Y₂IrPtIn₄ (No. 38), (100)-oriented surface, top layer In, then YIr and, on the other side, top layer In, then YPt; r2SCAN; mean surface energy γ 1.25 J m⁻²; average isotropic surface stress (positive = tensile) 2.2 N/m
Ag₂MgGeO₄ (No. 82), (001)-oriented surface, top layer half a plane of AgMg, then 2 O; r2SCAN; mean surface energy γ 1.29 J m⁻²; occupied surface-state energy relative to the VBM 0.58 eV; average isotropic surface stress (positive = tensile) -1.4 N/m
BaScPd₂Ga₂ (No. 164), (10-11)-oriented surface, top layer Sc, then Pd and, on the other side, top layer Pd, then BaGa₂; r2SCAN; mean surface energy γ 1.02 J m⁻²; average isotropic surface stress (positive = tensile) 0.0 N/m
Ir₃Si (No. 140), (110)-oriented surface, top layer Ir₂Si₂, then Ir and, on the other side, top layer Ir, then 2 Ir; r2SCAN; mean surface energy γ 3.08 J m⁻²; average isotropic surface stress (positive = tensile) 2.1 N/m
ScGaO₃ (No. 185), (21-30)-oriented surface, top layer Ga₀.₅O (out of ScGaO₃), then half a plane of O, ScGa₀.₅O (out of ScGaO), half a plane of O and ScGaO₃ and, on the other side, top layer half a plane of O, then 0.5 Ga (out of ScGaO), half a plane of O, ScGa₀.₅O₂ (out of ScGaO₃) and ScGaO₃; r2SCAN; mean surface energy γ 1.25 J m⁻²; occupied surface-state energy relative to the VBM 0.20 eV; average isotropic surface stress (positive = tensile) 1.6 N/m
ZnCoPdO₄ (No. 74), (110)-oriented surface, top layer CoPdO₄, then Zn and, on the other side, top layer Zn, then CoPdO₄; r2SCAN; mean surface energy γ 1.12 J m⁻²; average isotropic surface stress (positive = tensile) 1.9 N/m
Ca₃GaO (No. 221), (210)-oriented surface, top layer Ca₂O, then CaGa and, on the other side, top layer CaGa, then Ca₂O; r2SCAN; mean surface energy γ 0.95 J m⁻²; average isotropic surface stress (positive = tensile) 0.2 N/m
Na₂TiF₆ (No. 150), (11-20)-oriented surface, top layer 2 Na, then 2 F and, on the other side, top layer Na, then Na₂F₄; r2SCAN; mean surface energy γ 0.33 J m⁻²; occupied surface-state energy relative to the VBM 0.17 eV; average isotropic surface stress (positive = tensile) -0.2 N/m
Bi₄In₂S₉ (No. 165), (0001)-oriented surface, top layer Bi, then 3 S and Bi and, on the other side, top layer In, then 3 S; r2SCAN+rVV10; mean surface energy γ 0.32 J m⁻²; average isotropic surface stress (positive = tensile) 1.0 N/m
Tb₃MnB₇ (No. 63), (010)-oriented surface, top layer 2 B, then Tb and, on the other side, top layer 2 B, then 2 Tb; r2SCAN; mean surface energy γ 1.83 J m⁻²; average isotropic surface stress (positive = tensile) 3.5 N/m
La5AuSe4 (Immm), (011) surface, ending in Au over La and, on the other side, ending in La over Se, La, Se, La, Se, La and Se; r2SCAN+rVV10; mean surface energy γ 1.04 J m⁻²; average isotropic surface stress (positive = tensile) 0.7 N/m
La₂Pd₂Bi (No. 127), (110)-oriented surface, top layer La, then 2 Bi and, on the other side, top layer Pd, then La₂Pd₂; r2SCAN+rVV10; mean surface energy γ 1.14 J m⁻²; average isotropic surface stress (positive = tensile) 1.2 N/m